Simulation summary

## As + Se system (two neutral atoms in free space), ΔE = E$_{pair}$ − ΣE_atom, lowest electronic state identified
scalar-relativistic ωB97M-V results
remark: not checked against measurements
pair potential V(r) at r = 0.25 Å: 11342.2 eV
pair potential V(r) at r = 0.3 Å: 7350.4 eV
pair potential V(r) at r = 0.35 Å: 4890.1 eV
pair potential V(r) at r = 0.4 Å: 3415.8 eV
pair potential V(r) at r = 0.45 Å: 2443.7 eV
pair potential V(r) at r = 0.5 Å: 1778.6 eV

## the asymmetric 30° grain boundary (-1 -5 7)/(1 -7 5) in C54 TiSi2, with a the shortest axis and c the longest
LAK + Landauer transport results
remark: the same calculation in r2SCAN missed its lab check on pure metals' clean boundaries
AR: 2.01 fΩ m²
mean reflection coefficient for electrons arriving from the ($\bar{1}$ $\bar{5}$ 7) grain: 55.1 %
mean reflection coefficient for electrons arriving from the (1 $\bar{7}$ 5) grain: 55.4 %
Landauer conductance per unit area: 0.2744 ×10¹⁵ S/m²

## amorphous ternary oxide containing indium and zinc in a mole ratio of 2 to 1, O atom (bonded to 4 In; 2.91 Å from the defect) at an O vacancy (charge +2; the missing O was bonded to 3 In and 1 Zn; nearest metals In at 2.1 Å, In at 2.2 Å, Zn at 2.3 Å, In at 2.7 Å and Zn at 3.2 Å)
r²SCAN results
remark: not checked against measurements; a learned potential made the glass; includes a lasting rearrangement of the glass; without the cell's charged background, about 0.2 eV higher per unit of positive charge; with the core hole its sign may differ
O 1s BE shift (initial state only) vs. mean O BE of the defect-free film: -0.03 eV
initial-state ΔBE(O 1s) vs. the same atom without the defect: -0.04 eV

## 7-layer stack of H-MoTe2 in AbA BcB CaC AbA BcB CaC AbA stacking, sites labeled bottom to top, uppercase for anions and lowercase for cations
HSE06-D3(BJ) on r2SCAN+rVV10 geometries results
remark: not checked against measurements
out-of-plane potential difference (top minus bottom, in vacuum): -317.6 mV
out-of-plane dipole moment per unit area P_2D (positive upward): -2.812 pC/m

## Ru(0001) (clean surface), reaction CHO2* → CHO* + O* at a full inhibitor layer of HCOOH (bound by HCOOH → CHO2* + ½ H2; 7.6 per nm²), 1.57 nm² supercell
rev-vdW-DF2//r2SCAN+rVV10 results
remark: r2SCAN+rVV10 missed its lab check on layers' densities and losses; the products may lie far above their lowest places
reaction energy excluding product desorption: 1.90 eV

## the reaction AlF2I* → AlFI* + F* on Al-terminated γ-TiAl(110)
optB88-vdW//rev-vdW-DF2 results
remark: this method puts whole depositions too far uphill
reaction energy relative to isolated adsorbed species, without coadsorbate interactions: 0.44 eV

## monoclinic hafnium oxide, substitutional molybdenum impurity at the hafnium site (Mo$_\text{Hf}$), charge +1, spin 1/2, about C1 symmetry, nucleus: Mo with 7 O at 1.89 to 2.26 Å, part of the defect and with the most spin
DD-PBE0 on HSE06 geometries results
site spin magnetisation (Voronoi-cell integration): 0.822 electrons

## initially bare Pt(111), after adsorbing 3.7 I per nm², 0.80 nm² cell
r2SCAN+rVV10 results
remark: from a provisional projection; r2SCAN+rVV10's magnetism here may be an artefact
bond-averaged I–Pt ICOHP for added I with 3-fold Pt coordination in an fcc hollow: -1.67 eV
average I-Pt bond order (ICOBI) for added I at an fcc hollow site bonded to 3 Pt: 0.28

## aqueous cleavage of the Si-N bond of Si(OH)3-NH2 (a cluster model of silicon nitride) by NH2OH (by its O), microsolvated by 3 extra waters, 1 mol/L etchant, associative route
ωB97M-V/SMD//B3LYP-D4 results
remark: this method missed its lab check
Gibbs free energy of the reactant complex relative to the separated reactants at 25 °C: 25.7 kJ mol⁻¹
first transition-state free energy referenced to the reactants at infinite separation (silicon–oxygen bond formation, 25 °C): 50.3 kJ mol⁻¹
relative free energy ΔG of the adduct IM1 at 25 °C (separated reactants taken as zero): 23.4 kJ mol⁻¹
Gibbs free energy change from the separated reactants to the second intermediate, an adduct, at 25 °C: -2.5 kJ mol⁻¹
Gibbs free energy of TS3 (Si-N bond cleavage) relative to the separated reactants at 25 °C: 15.5 kJ mol⁻¹
G$_{rel}$ of the product complex (25 °C, reference: infinitely separated reactants): -22.4 kJ mol⁻¹

## gas-phase dissociative ionization e⁻ + TiCl4(NMe3) → TiCl4⁺ + NMe3 + 2 e⁻
ωB97M-V//ωB97X-D3(BJ) results
remark: not checked against measurements
thermochemical threshold E$_{th}$(0 K): 12.04 eV

## 4H-SiC in P63mc, N on C's site next to O on C's site, 4H polytype, charge 0, spin 1/2, on the hexagonal site of C and the quasi-cubic site of C, about Cs symmetry, nucleus: C with 4 Si at 1.87 Å, 1.87 Å from the atom with the most spin, mean of 2 alike
r2SCAN on HSE06 geometries results
remark: this charge is never the stable one; in a test radical the isotropic part was over 25% off the all-electron value
¹³C Fermi contact term a: 17.8 MHz
anisotropic ¹³C HFC A$_{aniso}$ (A∥ = A$_{iso}$ + 2A_aniso): 3.11 MHz

## wurtzite Al$_{0.75}$Sc$_{0.25}$N containing 8.33 at.% yttrium relative to total cations, (0001)-oriented film at -1% biaxial strain, single Al$_{32}$Sc$_{12}$Y$_{4}$N$_{48}$ special quasirandom structure
r2SCAN+rVV10 results
average QTAIM atomic charge of Al: 2.49 e
average QTAIM atomic charge of Y: 1.96 e
average QTAIM atomic charge of Sc: 1.88 e
average QTAIM atomic charge of N: -2.29 e

## HfSiO$_{4}$ (hafnium silicate) in I4$_{1}$/amd, substitutional titanium impurity at the silicon site (Ti$_\text{Si}$), best-case growth conditions for incorporation, μ_Ti = -7.8 eV and μ_Si = -7.1 eV with the elemental standard states as zero
r2SCAN with HSE06 band edges results
remark: not checked against measurements
formation energy at the VBM for charge state 0: 0.94 eV
formation energy at the VBM for charge state -1: 6.66 eV
formation energy at the VBM for charge state -2: 13.50 eV
defect formation energy at mid-gap: 0.94 eV

## bare W(110) slab, N atom (bonded to 2 H and N, and to W of the surface; one of 2 alike) of intact adsorbed N2H4, adsorbate coverage of 0.88 per nm²
r2SCAN ΔSCF on r2SCAN+rVV10 geometries results
remark: not checked against measurements
N 1s binding energy shift with respect to N bound to 2 H and another N in gaseous N$_{2}$H$_{4}$ (adsorbate-free surface's work function added): 0.22 eV
initial-state N 1s CLS vs N bonded to 2 H and N in N$_{2}$H$_{4}$(g), with the adsorbate-free surface work function Φ added: 3.90 eV
final-state contribution to the N 1s core-level shift relative to N bonded to 2 H and N in gas-phase N$_{2}$H$_{4}$ after adding the work function of the adsorbate-free surface: -3.68 eV

## RuTi in Pm$\bar{3}$m, tungsten diffusion via vacancies, Ru-site substitutional–vacancy pair, vacancy also on the Ru site
optB86b-vdW on r2SCAN geometries results
remark: the same calculation in r2SCAN missed its lab check; an upper bound
activation energy of diffusion at a fixed vacancy concentration: 4.19 eV

## reaction Mo(NH)* → Mo* + NH* on Mo/N-terminated β-Mo2N(001)
rev-vdW-DF2 results
remark: the saddle has no imaginary mode on a rigid slab; the barrier may be too low, as DFT didn't follow the whole path
Mo-N bond length in the transition state (breaking bond): 2.84 Å
Q$_{ads}$^TS (Bader, net): -0.59 e
E$_{ZPE}$(TS) − E$_{ZPE}$(IS): 0.00 eV